Computed values

| crystal | system | theory | remark | result |
|---|---|---|---|---|
| amorphous Si₃N₄ with 4.3×10¹⁴ cm⁻² NH₂ and 4.3×10¹⁴ cm⁻² NH | tris(acetylacetonato)rhodium adsorbed, 2.33 nm² supercell | r2SCAN+rVV10 | one patch of a glass that a learned potential made; the slab has a lower form | difference in cell dipole moment, after minus before adsorption (positive if its positive end points outward) -0.11 e Å; ZPE correction to the adsorption energy 0.04 eV; entropy change on adsorption (harmonic approximation, 250 °C, 1 bar) -220 J/(mol K) |
| OH-terminated amorphous SiO₂ (4.1 OH nm⁻²) | H2 adsorbed on a full inhibitor layer of (dimethylamino)dimethyl(octyl)silane (bound by SiMe2(nOct)(NMe2) + H* → SiC10H23* + C2H7N; 2.8 per nm²), 1.45 nm² supercell | r2SCAN+rVV10 | one patch of a glass that a learned potential made; the reference surface relaxed to a lower form; the slab has a lower form | difference in cell dipole moment, after minus before adsorption (positive if its positive end points outward) -0.05 e Å; ZPE correction to the adsorption energy 0.07 eV; entropy change on adsorption (harmonic approximation, 250 °C, 1 bar) -87 J/(mol K) |
| bare Si-Co-Si-terminated CoSi₂(111) surface | aniline adsorbed, 1.10 nm² supercell | r2SCAN+rVV10 | - | difference in cell dipole moment, after minus before adsorption (positive if its positive end points outward) 0.73 e Å; ΔWF upon adsorption -1.22 eV; ZPE correction to the adsorption energy 0.08 eV; entropy change on adsorption (harmonic approximation, 250 °C, 1 bar) -185 J/(mol K) |
| molybdenum (110) surface with an ordered (2×1) oxygen adlayer in three-fold hollows at half-monolayer coverage | tetrakis(ethylmethylamido)hafnium adsorbed, 1.12 nm² supercell | r2SCAN+rVV10 | crowded by its periodic images | difference in cell dipole moment, after minus before adsorption (positive if its positive end points outward) 0.94 e Å; ΔWF upon adsorption -1.52 eV; ZPE correction to the adsorption energy 0.15 eV; entropy change on adsorption (harmonic approximation, 250 °C, 1 bar) -311 J/(mol K) |
| aminated (001) surface of monoclinic HfO₂ with bridging NH₂ and OH densities of 3.8 and 3.8 nm⁻², respectively | tetrakis(dimethylamido)hafnium adsorbed, 1.06 nm² supercell | r2SCAN+rVV10 | crowded by its periodic images; the slab has a lower form | difference in cell dipole moment, after minus before adsorption (positive if its positive end points outward) -0.02 e Å; ZPE correction to the adsorption energy 0.17 eV; entropy change on adsorption (harmonic approximation, 250 °C, 1 bar) -307 J/(mol K) |
| W(110), with half a layer of O in threefold hollows (2×1) | Mo(CO)6 adsorbed, 1.13 nm² cell | r2SCAN+rVV10 | a bond of the adsorbed molecule is much longer than in the gas | difference in cell dipole moment, after minus before adsorption (positive if its positive end points outward) -0.25 e Å; ΔWF upon adsorption 0.36 eV; ZPE correction to the adsorption energy -0.01 eV; entropy change on adsorption (harmonic approximation, 250 °C, 1 bar) -209 J/(mol K) |
| bare Co(0001) slab | H2O adsorbed on a full inhibitor layer of acetic acid (bound by AcOH → C2H3O2* + ½ H2; 6.8 per nm²), 1.47 nm² supercell | r2SCAN+rVV10 | - | difference in cell dipole moment, after minus before adsorption (positive if its positive end points outward) -0.24 e Å; ΔWF upon adsorption 0.29 eV; ZPE correction to the adsorption energy 0.12 eV; entropy change on adsorption (harmonic approximation, 250 °C, 1 bar) -152 J/(mol K) |
| surface product of (t-BuN)2Mo(NMe2)2 + O-H* → O-Mo(N-t-Bu)2(NMe2)* + NHMe2 on a-Ta₂O₅ with 4.7 OH sites per square nanometer | H2 adsorbed, 1.27 nm² supercell | r2SCAN+rVV10 | one patch of a glass that a learned potential made; the reference surface relaxed to a lower form; the slab has a lower form | difference in cell dipole moment, after minus before adsorption (positive if its positive end points outward) 0.00 e Å; ZPE correction to the adsorption energy 0.05 eV; entropy change on adsorption (harmonic approximation, 250 °C, 1 bar) -72 J/(mol K) |